First-principles data

1. Cu2HgSiS4 (Pmn21), neutral Si vacancy, Si-rich: DFT-r2SCAN (remark: ends as Cu on Si's site beside a vacancy of Cu) defect formation energy 3.08 eV
2. hafnium titanate (HfTiO4) (P1, triclinic), V(Ti)[0], site 1a at 0.0 0.38 0.24, Ti-rich: DFT-r2SCAN defect formation energy 13.90 eV
3. Ti3Sn2O10 (Cmm2), neutral Ti vacancy, site 2b at 0 0.5 0.09, Ti-rich: DFT-r2SCAN defect formation energy 13.94 eV
4. chalcopyrite InGaP2, V(In)[0], In-rich: DFT-r2SCAN (remark: ends as P on In's site beside a vacancy of P) defect formation energy 4.38 eV
5. Sr6BiAl(BO3)6 (R-3, rhombohedral), V(Bi)[0], Bi-rich: DFT-r2SCAN (remark: ends as Sr on Bi's site beside a vacancy of Sr) defect formation energy 6.01 eV